Calculations on ordered In0.25Ga0.75P0.5As0.5 (P3m1) with HSE06 yield a calculated Eg of 0.93 eV. Calculations on Ca2CdBi2 (Cmc21) (on the lattice of Sr2CdBi2) with HSE06 yield a calculated Eg of 0.31 eV. Calculations on PtSn (P213) with BEEF-vdW yield a calculated Eg of 0.00 eV. As measured, PtSn (B8_1, P63/mmc) has a band gap of 0 eV (a metal, no gap). With HISS, we obtain for Sr2OsH6 (Fm-3m) a calculated Eg of 4.25 eV. With RS-DDH, we obtain for Ga2Al3P3As2 (Imm2) (at 2 GPa) a calculated Eg of 2.08 eV. With HSEsol, we obtain for O2RbSc (I-42d) (on the lattice of RbAlO2) a calculated Eg of 5.90 eV. With r2SCAN, we obtain for Cu2HgZrSe2Te2 (Fmm2) (+2% biaxial strain in the (100) plane) a calculated Eg of 0.51 eV. Calculations on Fe6NiPdPt4 (I4/mmm) with HSE06 yield a calculated Eg of 0.00 eV. With HSE06, we obtain for C3Ge2Si4Sn (Cm) a calculated Eg of 0.00 eV. Calculations on Mg4PdAg2 (R-3m) with r2SCAN+SOC yield a calculated Eg of 0.00 eV. Calculations on B2CS (I-42d) with HSE06 yield a calculated Eg of 2.24 eV. Calculations on Mg4STe3 (Cm) (+1% biaxial strain in the (001) plane) with GLLB-SC yield a calculated Eg of 3.89 eV.